Computed values

When Al4ScY in F-43m is calculated with DFT-r2SCAN, the density of states within about 0.2 eV of the Fermi level is 0.579 states/eV per atom, the shear modulus (Hill average) is 70.47 GPa, the Young's modulus (Hill average) is 167.5 GPa, the elastic constant C11 is 192.4 GPa, the elastic constant C12 is 38.04 GPa and the elastic constant C44 is 66.33 GPa.

We ran DFT-r2SCAN on HfZr2VN4 in P3m1 and found that its resistivity at 300 K is 100.7 μΩ cm.

We ran DFT-HSE06 on Cd3Se2Te in Imm2 and found that its lowest optical phonon at the zone centre (negative if imaginary) is 40.88 cm⁻¹.

We ran DFT-HSE06 on Sc2RuAl in P4/mmm (at 1.5 GPa) and found that its calculated band gap is 0.00 eV.

When Hg7PbSSe7 in P3m1 is calculated with PET-MAD-S 1.6+D3(BJ) (machine-learned potential), the formation energy is -0.26 eV per atom.

When Au2BaP4 in Fddd (+1% (010) biaxial strain) is calculated with DFT-r2SCAN, the lowest optical phonon at the zone centre (negative if imaginary) is 18.06 cm⁻¹.

We ran DFT-r2SCAN on Al3CoIr2 in P-3m1 and found that its density of states within about 0.2 eV of the Fermi level is 0.423 states/eV per atom, its Drude plasma energy (mean over directions) is 4.179 eV, its Drude plasma energy (in the basal plane) is 4.196 eV, its Drude plasma energy (along c) is 4.144 eV, its resistivity times mean free path, ρλ (mean over directions) is 21.07 10⁻¹⁶ Ω m² and its resistivity times mean free path, ρλ (in the basal plane) is 20.90 10⁻¹⁶ Ω m².

When Al3P2As in I-4m2 is calculated with vdW-DF-cx (remark: doubtful: it includes the strain energy of another functional's geometry), the formation energy is -0.56 eV per atom.

When NiRhF6 in R-3 (+1.2% biaxial strain in the (0001) plane) is calculated with PET-OMat-S (machine-learned potential), the lowest optical phonon at the zone centre (negative if imaginary) is 124.1 cm⁻¹.

Measurements on PbWO4 (scheelite, I41/a) find a band gap of 3.9 eV. When PbWO4 (lead tungstate) in Cmcm is calculated with r²SCAN+rVV10, the calculated smallest direct gap is 1.803 eV.

When FO4Rb3 in I4/mmm is calculated with DFT-HSE06, the lowest optical phonon at the zone centre (negative if imaginary) is 31.97 cm⁻¹.

We ran DFT-HSE06 on Cu2S3Si in Imm2 and found that its volume is 17.8 Å³ per atom.

We ran MACE-MPA-0 (machine-learned potential) on Mg2AlNbO6 in Fm-3m (remark: without LO-TO splitting) and found that its highest zone-center phonon frequency is 917 cm⁻¹.

We ran DFT-PBEsol on CaGeO6Y2 in R-3 and found that its elastic Debye temperature is 504.7 K.

When Sc3Pd2Ru in P4/mmm is calculated with DFT-r2SCAN, the resistivity times mean free path, ρλ (along c) is 7.770 10⁻¹⁶ Ω m².

When CaMgS2O8 in R-3 is calculated with PET-MAD-S 1.6+D3(BJ) (machine-learned potential), the bulk modulus is 78 GPa.